Computed values

| crystal | space group | system | functional | theoretical smallest valence-to-conduction band gap at the same k-point [eV] |
|---|---|---|---|---|
| CdInAlSe3Te | P1 | +3.6% uniaxial strain along [100], other dimensions held | HISS | 2.445 |